compound	symmetry	method	remark	result
K2AgIrCl6	P-3m1	MACE-MPA-0 (machine-learned potential)	without LO-TO splitting	highest phonon wavenumber at q = 0 (without LO–TO splitting) 300 1/cm
Pt3InC	No. 221	HSE06 hybrid DFT	-	lowest zone-centre optic mode frequency (negative when imaginary) -56.51 1/cm
HfZrAuCu	No. 35	SevenNet-0 (machine-learned potential)	-	max. Γ phonon freq. (computed cell) 168.3 1/cm
SrScAgSe3	No. 63	r2SCAN meta-GGA	-	E_form -1.61 eV atom⁻¹